We ran r²SCAN with spin–orbit coupling on Na6ZnBr6Cl2 (Fm-3m) and found that its spin splitting of the valence band is 0.00 meV, its VB spin-splitting coefficient α is 0.00 eV Å, its conduction-band spin splitting is 0.00 meV and its conduction-band spin-splitting constant α is 0.00 eV Å.